bare Co(0001) as against amorphous SiO2 with 4.1 × 10¹⁴ OH/cm², initial uptake of HfCl4 after the inhibitor acetylacetone (enol) (100 Pa; a full layer wherever it stays), precursor at 10 Pa by transition-state theory on r2SCAN+rVV10 (no better than guessing on published processes) (remark: this method missed its lab check on sticking probabilities; first steps on ideal surfaces, not a film's selectivity; one patch of a glass that a learned potential made; the limits are for a further step that takes 1 s or no time; the slab has a lower form; this approach missed its lab check on selectivity; uptake on Co(0001) is rough) → lower estimate of log10 of the relative uptake rate, Co(0001) vs. SiO2, at T = 150 °C -4.3, lower estimate of log10 of the relative uptake rate, Co(0001) vs. SiO2, at T = 250 °C -6.6, lower estimate of log10 of the relative uptake rate, Co(0001) vs. SiO2, at T = 350 °C -8.1, upper limit of the common logarithm of the uptake rate on Co(0001) divided by that on SiO2, 150 °C 0.0, upper limit of the common logarithm of the uptake rate on Co(0001) divided by that on SiO2, 250 °C 0.0, upper limit of the common logarithm of the uptake rate on Co(0001) divided by that on SiO2, 350 °C 0.0